Relaxed structures from a DFT study of C on O's site next to Si on Hf's site in HfO2 (Pca21); at a 4-fold site of O

They can include metastable forms, forms that only their symmetry keeps from distorting, and reference structures, such as a clean host or a free molecule. Many lattices were held, and may come from another functional. Learned potentials proposed many of the starting structures, and made any amorphous part.

A supercell with the defect (1 C, 31 Hf, 63 O and 1 Si atoms, charge -2), relaxed in r2SCAN:
96
Lattice="10.4922 0 0 0 5.0301 10.1176 5.2461 -10.0602 0" pbc="T T T"
Hf 5.442 -9.007 0.037
Hf 13.235 -6.18 0.026
Hf 10.636 -3.872 0.009
O 6.63 -0.202 1.208
O 4.021 0.184 1.24
O 6.631 -5.244 1.273
O 11.876 -5.222 1.281
O 4.015 -4.872 1.308
O 9.233 -4.839 1.26
O 1.402 -0.247 1.282
O 9.258 0.156 1.269
O 5.922 -7.941 1.84
O 11.177 -7.885 1.774
O 8.553 -7.201 1.848
O 13.823 -7.213 1.809
O 3.317 -2.182 1.813
O 8.561 -2.169 1.835
O 5.948 -2.888 1.85
O 11.178 -2.891 1.873
Hf 5.07 -6.223 2.543
Hf 10.276 -6.205 2.532
Hf 7.671 -3.872 2.521
Hf 5.081 -1.194 2.494
Hf 2.456 1.172 2.526
Hf 7.676 1.16 2.498
Hf 12.949 -3.857 2.564
Hf 10.332 -1.181 2.552
O 6.469 -0.203 3.693
O 3.857 0.168 3.745
O 6.454 -5.224 3.806
O 11.698 -5.195 3.796
O 3.849 -4.841 3.83
O 9.078 -4.819 3.801
O 1.243 -0.191 3.817
O 9.098 0.217 3.779
O 12.403 -7.845 4.246
O 7.178 -7.883 4.347
O 9.835 -2.152 4.348
O 9.784 -7.17 4.351
O 15.049 -7.192 4.372
O 7.169 -2.877 4.391
O 12.485 -2.842 4.413
O 4.575 -2.146 4.381
Hf 8.055 -1.156 5.031
Hf 8.05 -6.191 5.077
Hf 13.274 -6.234 5.09
Hf 5.416 -3.85 5.069
Hf 10.707 -3.838 5.064
Hf 2.892 -1.088 5.132
Hf 5.423 1.149 5.055
Hf 10.679 1.163 5.071
O 6.782 -0.025 6.084
O 3.893 0.438 6.222
O 6.656 -5.154 6.328
O 11.937 -5.167 6.323
O 9.315 -4.811 6.323
O 9.322 0.163 6.313
O 14.53 -4.776 6.353
O 11.897 -0.216 6.355
O 8.578 -2.189 6.844
O 5.968 2.249 6.786
O 11.287 -2.815 6.877
O 0.712 2.171 6.869
O 8.575 2.883 6.873
O 3.274 2.956 6.932
O 5.915 -2.842 7.059
O 3.582 -1.994 7.088
Hf 10.328 -6.205 7.578
Hf 15.542 -6.226 7.584
Hf 7.724 -3.851 7.623
Hf 12.98 -3.821 7.611
Hf 10.312 -1.155 7.588
Hf 7.596 1.062 7.594
Hf 2.485 1.159 7.593
Si 5.119 -1.657 7.962
C 6.294 -0.403 8.641
O 11.73 -5.202 8.817
O 9.103 -4.842 8.847
O 9.096 0.226 8.849
O 6.476 -5.286 8.853
O 14.327 -4.873 8.863
O 11.66 -0.2 8.872
O 3.685 0.217 8.963
O 12.399 -2.859 9.402
O 4.51 -2.304 9.41
O 9.743 -2.187 9.357
O 7.128 2.128 9.418
O 1.877 2.166 9.447
O 4.535 2.846 9.365
O 9.78 2.864 9.421
O 7.194 -2.997 9.503
Hf 7.935 -1.152 10.022
Hf 5.379 1.042 10.024
Hf 10.642 -3.851 10.092
Hf 2.816 3.819 10.096
Hf 8.014 3.809 10.107

A supercell with the defect (1 C, 31 Hf, 63 O and 1 Si atoms, charge -2), relaxed in HSE06:
96
Lattice="10.4922 0 0 0 5.0301 10.1176 5.2461 -10.0602 0" pbc="T T T"
Hf 5.442 -9.004 0.045
Hf 13.233 -6.181 0.033
Hf 10.637 -3.869 0.014
Hf 8.013 -1.227 0
O 6.644 -0.19 1.211
O 4.034 0.172 1.243
O 6.64 -5.234 1.274
O 11.886 -5.212 1.282
O 4.024 -4.883 1.311
O 9.243 -4.847 1.263
O 1.413 -0.234 1.286
O 9.271 0.146 1.273
O 5.93 -7.93 1.83
O 11.184 -7.874 1.763
O 8.56 -7.211 1.839
O 13.83 -7.223 1.798
O 5.956 -2.876 1.842
O 3.324 -2.193 1.803
O 8.568 -2.179 1.824
O 11.186 -2.879 1.858
Hf 5.069 -6.226 2.548
Hf 10.273 -6.208 2.538
Hf 7.669 -3.867 2.526
Hf 5.081 -1.197 2.502
Hf 2.456 1.177 2.534
Hf 7.674 1.164 2.507
Hf 12.946 -3.852 2.572
Hf 10.333 -1.184 2.558
O 6.451 -0.186 3.695
O 3.84 0.155 3.748
O 6.439 -5.212 3.808
O 11.683 -5.18 3.796
O 3.836 -4.85 3.835
O 9.062 -4.832 3.802
O 1.226 -0.177 3.82
O 9.084 0.204 3.782
O 12.396 -7.831 4.237
O 7.171 -7.873 4.338
O 9.777 -7.179 4.341
O 9.827 -2.165 4.336
O 15.041 -7.202 4.358
O 7.16 -2.865 4.382
O 12.477 -2.831 4.399
O 4.567 -2.155 4.375
Hf 8.058 -1.16 5.04
Hf 8.051 -6.194 5.083
Hf 13.277 -6.238 5.097
Hf 5.417 -3.849 5.076
Hf 10.71 -3.834 5.073
Hf 2.893 -1.089 5.139
Hf 5.422 1.156 5.064
Hf 10.677 1.168 5.078
O 6.799 -0.008 6.079
O 3.899 0.432 6.222
O 11.953 -5.158 6.324
O 6.671 -5.141 6.329
O 9.33 -4.821 6.325
O 9.339 0.148 6.314
O 14.544 -4.783 6.36
O 11.91 -0.205 6.359
O 8.587 -2.199 6.836
O 5.974 2.258 6.78
O 11.3 -2.806 6.866
O 0.721 2.182 6.858
O 3.284 2.948 6.921
O 8.587 2.874 6.859
O 5.924 -2.834 7.052
O 3.591 -2 7.081
Hf 10.326 -6.209 7.586
Hf 15.541 -6.232 7.594
Hf 7.724 -3.847 7.632
Hf 12.981 -3.822 7.623
Hf 10.317 -1.16 7.595
Hf 7.591 1.06 7.605
Hf 2.49 1.162 7.596
Si 5.119 -1.66 7.961
C 6.287 -0.398 8.643
O 11.717 -5.191 8.82
O 6.463 -5.277 8.857
O 9.091 -4.853 8.851
O 14.314 -4.887 8.869
O 11.651 -0.192 8.875
O 9.086 0.213 8.851
O 3.676 0.211 8.969
O 9.736 -2.199 9.346
O 12.392 -2.848 9.392
O 4.506 -2.317 9.398
O 7.118 2.137 9.408
O 1.869 2.175 9.434
O 4.525 2.836 9.355
O 9.77 2.852 9.41
O 7.187 -2.99 9.494
Hf 7.931 -1.155 10.025
Hf 5.376 1.041 10.027
Hf 10.64 -3.849 10.1
Hf 2.814 3.814 10.103

A supercell with the defect (1 C, 31 Hf, 63 O and 1 Si atoms, charge -2), relaxed in PBEsol:
96
Lattice="10.4922 0 0 0 5.0301 10.1176 5.2461 -10.0602 0" pbc="T T T"
Hf 5.443 -9.008 0.033
Hf 13.236 -6.181 0.026
Hf 10.64 -3.872 0.008
O 6.628 -0.203 1.214
O 4.02 0.185 1.245
O 6.63 -5.245 1.276
O 11.873 -5.224 1.286
O 4.013 -4.868 1.309
O 9.231 -4.837 1.265
O 1.401 -0.248 1.286
O 9.255 0.16 1.273
O 5.922 -7.942 1.838
O 11.177 -7.887 1.773
O 8.553 -7.2 1.845
O 13.822 -7.209 1.812
O 5.948 -2.889 1.844
O 3.317 -2.18 1.811
O 8.562 -2.166 1.832
O 11.178 -2.892 1.871
Hf 5.069 -6.222 2.541
Hf 10.274 -6.206 2.531
Hf 7.671 -3.87 2.52
Hf 5.08 -1.193 2.492
Hf 10.33 -1.179 2.549
Hf 2.455 1.171 2.524
Hf 7.674 1.159 2.496
Hf 12.947 -3.858 2.562
O 6.47 -0.206 3.701
O 3.859 0.17 3.749
O 6.456 -5.225 3.81
O 11.7 -5.199 3.8
O 3.85 -4.84 3.833
O 9.08 -4.817 3.806
O 1.245 -0.194 3.822
O 9.1 0.22 3.784
O 12.402 -7.849 4.247
O 7.178 -7.885 4.345
O 9.833 -2.15 4.345
O 9.784 -7.17 4.351
O 15.049 -7.189 4.37
O 7.168 -2.877 4.386
O 12.483 -2.845 4.41
O 4.572 -2.145 4.374
Hf 8.054 -1.154 5.029
Hf 8.051 -6.191 5.075
Hf 13.275 -6.233 5.087
Hf 5.415 -3.851 5.068
Hf 10.705 -3.84 5.061
Hf 2.89 -1.089 5.127
Hf 5.425 1.146 5.054
Hf 10.68 1.163 5.069
O 6.777 -0.032 6.097
O 3.896 0.43 6.228
O 6.653 -5.156 6.333
O 11.933 -5.171 6.327
O 9.311 -4.81 6.327
O 9.317 0.168 6.318
O 14.527 -4.777 6.354
O 11.894 -0.217 6.358
O 8.579 -2.188 6.839
O 5.97 2.245 6.786
O 11.284 -2.817 6.874
O 0.713 2.169 6.868
O 8.575 2.885 6.873
O 3.276 2.953 6.929
O 5.913 -2.844 7.049
O 3.569 -2 7.078
Hf 10.326 -6.205 7.575
Hf 15.542 -6.223 7.58
Hf 7.721 -3.849 7.622
Hf 12.976 -3.823 7.608
Hf 10.309 -1.156 7.586
Hf 7.601 1.065 7.592
Hf 2.484 1.155 7.591
Si 5.111 -1.642 7.959
C 6.304 -0.401 8.646
O 11.731 -5.205 8.822
O 6.479 -5.289 8.857
O 14.329 -4.871 8.866
O 9.104 -4.84 8.851
O 11.665 -0.205 8.876
O 9.101 0.231 8.854
O 3.698 0.206 8.957
O 12.396 -2.861 9.4
O 4.502 -2.303 9.417
O 9.74 -2.187 9.354
O 7.13 2.127 9.418
O 1.882 2.159 9.447
O 4.535 2.845 9.363
O 9.783 2.867 9.419
O 7.189 -2.992 9.496
Hf 7.938 -1.147 10.02
Hf 5.385 1.045 10.026
Hf 10.642 -3.853 10.089
Hf 2.818 3.82 10.094
Hf 8.017 3.811 10.106

A supercell with the defect (1 C, 31 Hf, 63 O and 1 Si atoms, charge -2), relaxed in RPBE:
96
Lattice="10.4922 0 0 0 5.0301 10.1176 5.2461 -10.0602 0" pbc="T T T"
Hf 5.442 -9.011 0.024
Hf 13.237 -6.178 0.014
Hf 10.637 -3.875 0.002
O 6.612 -0.219 1.203
O 4.004 0.199 1.233
O 6.613 -5.262 1.269
O 11.858 -5.24 1.276
O 3.998 -4.853 1.294
O 9.215 -4.826 1.253
O 1.387 -0.266 1.275
O 9.24 0.173 1.26
O 11.161 -7.905 1.794
O 13.806 -7.192 1.831
O 3.303 -2.164 1.829
O 5.904 -7.961 1.86
O 8.536 -7.182 1.869
O 5.931 -2.909 1.862
O 11.161 -2.912 1.896
O 8.545 -2.15 1.854
Hf 5.068 -6.22 2.535
Hf 10.274 -6.204 2.525
Hf 7.671 -3.874 2.514
Hf 5.081 -1.193 2.481
Hf 10.328 -1.179 2.544
Hf 2.455 1.168 2.515
Hf 7.675 1.157 2.487
Hf 12.949 -3.861 2.553
O 6.491 -0.225 3.691
O 3.877 0.186 3.74
O 6.471 -5.24 3.803
O 11.717 -5.216 3.793
O 3.865 -4.828 3.819
O 9.098 -4.802 3.796
O 1.264 -0.212 3.812
O 9.116 0.235 3.773
O 12.417 -7.87 4.268
O 9.8 -7.153 4.374
O 15.064 -7.172 4.394
O 7.185 -2.896 4.406
O 12.501 -2.862 4.434
O 4.588 -2.129 4.387
O 9.847 -2.131 4.368
O 1.946 2.159 4.364
Hf 8.047 -1.151 5.02
Hf 5.423 1.139 5.046
Hf 8.05 -6.189 5.069
Hf 13.274 -6.232 5.083
Hf 5.414 -3.848 5.06
Hf 10.704 -3.842 5.052
Hf 2.891 -1.089 5.12
Hf 10.681 1.159 5.06
O 6.739 -0.073 6.104
O 3.892 0.433 6.225
O 6.634 -5.167 6.327
O 11.915 -5.184 6.32
O 9.294 -4.794 6.317
O 14.511 -4.764 6.341
O 11.882 -0.232 6.347
O 9.294 0.186 6.306
O 5.957 2.227 6.802
O 11.269 -2.83 6.893
O 8.566 -2.172 6.857
O 0.697 2.151 6.888
O 8.556 2.899 6.898
O 3.259 2.967 6.95
O 5.899 -2.842 7.067
O 3.563 -1.985 7.097
Hf 10.328 -6.202 7.565
Hf 15.542 -6.222 7.57
Hf 7.716 -3.848 7.614
Hf 12.978 -3.818 7.597
Hf 10.302 -1.151 7.578
Hf 7.593 1.054 7.579
Hf 2.484 1.152 7.586
Si 5.109 -1.626 7.968
C 6.316 -0.409 8.643
O 6.493 -5.302 8.846
O 11.746 -5.219 8.812
O 9.118 -4.827 8.838
O 9.112 0.246 8.84
O 14.344 -4.854 8.854
O 11.678 -0.216 8.865
O 3.722 0.196 8.925
O 12.414 -2.879 9.421
O 4.519 -2.282 9.439
O 9.756 -2.167 9.375
O 7.15 2.107 9.437
O 4.554 2.857 9.379
O 9.803 2.886 9.443
O 7.208 -3.008 9.521
O 1.903 2.137 9.471
Hf 7.933 -1.143 10.009
Hf 5.39 1.04 10.016
Hf 10.642 -3.852 10.081
Hf 2.82 3.822 10.085
Hf 8.016 3.813 10.094
